Calculated properties

PBEsol on r²SCAN geometries gives solute Ir atoms in cubic Ni3Si (trinickel silicide) (Pm-3m) (rich limits set by the pure elements or spontaneous vacancies, ignoring other compounds) (remark: the same calculation in r2SCAN missed its lab check) an activation energy for Ni-vacancy-mediated diffusion at equilibrium under Ni-rich conditions, referenced to the most stable site of 2.91 eV and a Si-rich equilibrium activation enthalpy of diffusion via V_Ni, with its most stable site as the zero of energy of 2.20 eV. r²SCAN+rVV10 predicts that a metal-ferroelectric-metal stack of (001)-oriented P4mm PbTiO3 and Fe(001) electrodes at zero bias (17 cation planes thick, ending in TiO2, bcc Fe strained to fit the film, abrupt single-domain model) (remark: not checked against measurements) has an out-of-plane lattice strain in the center of the film relative to bulk under the same in-plane strain of -1.1 % and a mean bulk cation–anion polar displacement along the out-of-plane direction of 0.41 Å. HSE predicts that the Si_{Al}-Ti_{Al} complex in AlN (aluminum nitride) (charge -1, spin 3/2, about C1 symmetry, nucleus: N with 4 Al at 1.85 to 1.91 Å, 3.51 Å from the atom with the most spin) has a principal component of A(¹⁴N) with the smallest absolute value of 14.2 MHz, a principal component of A(¹⁴N) with the second-largest magnitude of 14.3 MHz, a largest-magnitude principal value of the ¹⁴N hyperfine tensor of 17.0 MHz and a core polarisation term of the ¹⁴N isotropic HFCC of -0.58 MHz. HSE gives Os on Si's site in alpha-quartz SiO2 (P3221) (charge +2, spin 1, about C2 symmetry, nucleus: O with 2 Si at 1.59 to 1.64 Å, 3.52 Å from the atom with the most spin, mean of 2 alike) (remark: the ground state is unsure) a ¹⁷O principal hyperfine coupling constant (smallest in magnitude) of -0.16 MHz, a principal component of A(¹⁷O) with the second-largest magnitude of -0.26 MHz, a largest-magnitude principal value of the ¹⁷O hyperfine tensor of -1.61 MHz and a core-polarisation term of the isotropic ¹⁷O HFCC of 0.24 MHz. RPBE ΔSCF on r²SCAN+rVV10 geometries gives a Zn atom (in CH3Zn; bonded to C, and to 3 Co of the surface) of reacted ZnMe2 (split into CH3Zn (on Co) and CH3 (on Co)) on adsorbate-free Co (0001) facet (coverage 1.19 per nm²) (remark: its lab check passed, but had no case like this; its calibration, in a metal, may not carry over; other products may be lower) a Zn 2p3/2 binding energy (referenced to the Fermi level, calibrated to one measured line) of 1021.12 eV. RPBE//r²SCAN+rVV10 predicts that the reaction Sc* + 3 F* + DME(g) → Sc vacancy + ScF3(DME)(g) (DME = 1,2-dimethoxyethane) at a top Sc atom (originally bonded to 5 F) on ScF3(100) slab at its fivefold-coordinated site (1.62 nm² cell) (remark: not checked against measurements; includes a rearrangement of the surface; the vacancy's form may be peculiar to r2SCAN+rVV10) has a ΔE_rxn per atom removed (overall reaction) of 3.43 eV. optB86b-vdW on r²SCAN geometries predicts that vacancy-mediated beryllium diffusion in trigonal Ta2N (ditantalum nitride) (P-31m) (on Ta's site, paired with a vacancy of Ta) (remark: the same calculation in r2SCAN missed its lab check) has an Ea for diffusion at constant cv of 2.80 eV. r²SCAN gives the point defect v_{Ti} in anatase (titania) (net spin 2 μB at charge 0 and 1 μB at charge -1, in a metastable form at charge 0) (remark: one charge is never the lowest (negative U); from an extrapolated curve; such values missed their lab check) a lattice relaxation energy in charge state 0, starting from the relaxed structure of charge state -1 of 0.93 eV. r²SCAN-D4//ωB97X-D3(BJ) gives the reactant complex of the gas-phase oxidative addition NbCp(CO)3 + SiH2Cl2 → Nb(SiH2Cl)CpCl(CO)3 (singlet) (remark: not checked against measurements) a H − H(separated reactants) at 298 K of -102.7 kJ/mol. LDA on rescaled PBEsol geometries predicts that a single B-step kink (close-packed step, triangular microfacet) on (111) of cubic Pt (platinum) (Fm-3m) (unreconstructed, from the vicinal (13 15 7) surface with kinks 9.7 Å apart and terraces 8.0 Å wide) (remark: the same calculation in r2SCAN+rVV10 missed its lab check; not converged with the slab's thickness or the k-mesh) has an E_kink of 320 meV, an average thermal kink spacing estimated at 25 °C for non-interacting kinks of 35000 nm, an average thermal kink spacing estimated at 200 °C for non-interacting kinks of 350 nm and an average thermal kink spacing estimated at 400 °C for non-interacting kinks of 35 nm. r²SCAN predicts that a Ga atom (bonded to 5 O; 3.15 Å from the defect) at interstitial H (charge -1; as H on metal; nearest metals Ga at 1.7 Å, In at 1.9 Å, Ga at 3.1 Å, Ga at 3.2 Å and In at 3.2 Å) in a-InGaO (In:Ga = 1:2) (remark: such values missed their lab check; a learned potential made the glass; usually not the lowest form at this charge; includes a lasting rearrangement of the glass; the sign means little, as η is near 1) has a NQCC C_Q for Ga-71 of 7.9 MHz and a quadrupole asymmetry parameter η of 0.99. r²SCAN predicts that vacancy-mediated cadmium diffusion in tetragonal Ti2N (dititanium nitride) (P42/mnm) (on Ti's site, paired with a vacancy of Ti) (remark: not checked against measurements; the host rearranges differently round the pair and the lone vacancy) has a binding energy of the solute–vacancy pair (positive values mean binding) of 1.08 eV. HISS + one-dimensional multiphonon theory with HSE06 coupling gives the point defect Cr_{Al} in rhombohedral LAO (R-3c) (net spin 2 μB at charge +1 and 3 μB at charge 0) (remark: the carrier changes its orbital on the way; from an extrapolated curve; depends on where the coupling is taken; such values missed their lab check badly, and real capture can be far faster) a hole capture cross section by direct multiphonon emission at room temperature for the defect in charge state 0 of 2.2e-16 cm². GGA-PBEsol predicts that a single W adatom on two layers of pseudomorphic Ti on Ta(110) (remark: the added element's arrangement is assumed) has a shortest distance to an Ti atom at the most stable adsorption site of 2.38 Å, an adatom z coordinate at its ground-state site, with the clean surface's topmost atom at z = 0 of 1.27 Å and an absolute Hirshfeld spin moment of the adatom at its most stable site of 0.00 μ_B. PBEsol ΔSCF on r²SCAN+rVV10 geometries predicts that a Zr atom (bonded to 4 Cl, and to 4 W of the surface) of intact adsorbed ZrCl4 on adsorbate-free W (110) facet (coverage 0.88 per nm²) (remark: its lab check passed, but had no case like this; partly dissociated, with a bond stretched by over 18%; its calibration, in a metal, may not carry over; less sure for a transition metal in a compound) has a Zr 3d5/2 binding energy (referenced to the Fermi level, calibrated to one measured line) of 179.58 eV. r²SCAN predicts that an extra O atom in amorphous Ni55W45 (in one cell, at the most stable site, with nearby atoms W 2.06, W 2.19, W 2.21, W 2.23, W 2.46 Å away) (remark: a most stable site has a host atom moved to another place, and a lower one may have been missed; a learned potential made the glass) has a vibrational frequency ν_min of O (lowest of 3 modes, fixed host) of 277 cm-1, an intermediate of the three vibrational eigenfrequencies of the O atom in a static host of 286 cm-1 and a highest of the three O vibrational frequencies with host atoms fixed of 469 cm-1. CCSD(T)//ωB97X-D3(BJ) gives gas-phase AuCl⁺ production via e⁻ + AuCl(PF3) → AuCl⁺ + PF3 + 2e⁻ (remark: not checked against measurements) an Eth (thermochemical, 0 K) of 12.76 eV. r²SCAN ΔSCF on r²SCAN+rVV10 geometries predicts that a surface N atom (bonded to 2 Ta, and to Si of the adsorbate; 0.9 Å above the adsorbate-free surface's top heavy atom) beside reacted SiH3 (split into SiH (on N and Ta) and 2 × H (on Ta)) on uncovered, distorted (100) face of TaN in its cubic phase (coverage 0.65 per nm²) (remark: its lab check passed, but had no case like this; the thin slab distorts; the surface is metastable, as it has a lower form; the slab is probably too thin, so it may be 0.4 eV off; other products may be lower) has a N 1s binding energy (referenced to the Fermi level, calibrated to one measured line) of 396.49 eV, a N 1s binding energy shift relative to the substrate peak of -1.93 eV, an initial-state contribution to the substrate-referenced nitrogen 1s binding-energy shift of -2.12 eV and a final-state contribution to the N 1s core-level shift relative to the substrate peak of 0.19 eV. LDA gives cobalt replacing aluminum at a Σ9 (221)/[1-10] symmetrical tilt grain boundary in RuAl with the CsCl structure (3.75 solute atoms per nm²) a moment on the Co solute atom of 0.99 μ_B. transition-state theory on HSE06-D3(BJ)//r²SCAN+rVV10 predicts that the reaction H2S(g) → SH* + H* (dissociative adsorption; SH goes to the Ga atom and H to the P atom) at the two atoms of one dimer (bare Ga and bare P) on clean GaP(001)-2×4 with mixed dimers (2.36 nm² cell) (remark: r2SCAN+rVV10 missed its lab check on barriers) has a log10(r/s⁻¹) per free site from the gas at 1 Torr and 400 °C of 4.6, a log10(r/s⁻¹) per free site from the gas at 1 Torr and 550 °C of 4.3, a log10(r/s⁻¹) per free site from the gas at 1 Torr and 700 °C of 4.1, a lg(k/s⁻¹) for passage over the barrier from the adsorbed state at 400 °C of 10.3, a lg(k/s⁻¹) for passage over the barrier from the adsorbed state at 550 °C of 10.6 and a lg(k/s⁻¹) for passage over the barrier from the adsorbed state at 700 °C of 10.9. r²SCAN molecular dynamics predicts that the recoil ejection of Zr from the surface of hydroxylated (-111) surface of monoclinic ZrO2 with 4.5 bridging OH per nm² (kick along the outward normal to the Zr atom, which has 6 Zr-O bonds to the surface and lies 2.05 Å below the highest atom, 1.33 nm² cell at 0 K, one trajectory after a recoil of 23.0 eV, the departing fragment being the kicked atoms with any ligands that hung on them, less any that have broken away) (remark: may be off, as the trajectory didn't conserve energy well) has a total on-site magnetic moment of the departing fragment's atoms at 7.85 fs of 0.00 μ_B, a total on-site magnetic moment of the departing fragment's atoms at 16.21 fs of 0.00 μ_B, a total on-site magnetic moment of the departing fragment's atoms at 23.68 fs of 0.00 μ_B, a total on-site magnetic moment of the departing fragment's atoms at 34.18 fs of 0.00 μ_B, a total on-site magnetic moment of the departing fragment's atoms at 47.68 fs of 0.00 μ_B and a total on-site magnetic moment of the departing fragment's atoms at 64.18 fs of 0.00 μ_B. r²SCAN gives Ni_i in amorphous SnO2 (charge +2, mean over cells' lowest sites) (remark: a learned potential made the glass; charge or spin leaves the guest in some cells) a QB(Ni) of 1.37 e and a total magnetic moment of 2 μ_B. rev-vdW-DF2 predicts that the reaction CuI* + Al* → AlI* + Cu* on Al-terminated θ-CuAl2(001) precovered with 15.7 Al per nm² (1.46 nm² cell) (remark: this method missed its lab check on clean surfaces' barriers; the surface itself rearranges; an adsorbed state may be short-lived; the barrier may be too low, as DFT didn't follow the whole path; DFT didn't follow the whole path) has a reverse barrier referenced to the products adsorbed separately of 0.56 eV. r²SCAN predicts that interstitial Cl in RhSi (Pnma) (another low site, Cl takes a site of Si and pushes that atom out, Cl next to 6 Rh and 1 Si, host Si displaced off the lattice sites, 0.48 Å from the nearest ideal Si site) has a shortest chlorine-rhodium distance of 2.26 Å and a shortest chlorine-silicon distance of 2.73 Å.